First-principles data

MgAu2ZnAl (P3m1) | r2SCAN meta-GGA | avg. Bader vol. (Mg) 5.9 Å^3 | avg. Bader vol. (Au) 29.8 Å^3 | avg. Bader vol. (Zn) 14.9 Å^3 | avg. Bader vol. (Al) 9.7 Å^3
BiCuSnSe3 (P21/m) | r2SCAN+rVV10 | avg. Bader vol. (Bi) 23.1 Å^3 | avg. Bader vol. (Cu) 13.0 Å^3 | avg. Bader vol. (Sn) 23.7 Å^3 | avg. Bader vol. (Se) 30.4 Å^3